DFT results

We ran DFT-PBE on TiMoN$_2$ in P4/mmm and found that its volume is 9.9 Å³ per atom.